1. transition state of the gas-phase protolysis Pt(MeCp)(CH3)Cl2 + HCl → Pt(MeCp)Cl3 + CH4, step 1 of 2 on the singlet surface: ωB97X-D3(BJ) magnitude of the imaginary wavenumber 310 cm-1, platinum–hydrogen interatomic distance for the additional bond joining the reactants 1.99 Å, Mayer bond order of the additional Pt–H bond between the two reactants 0.15, q$_{Hirshfeld}$ (first reactant fragment) 0.51 e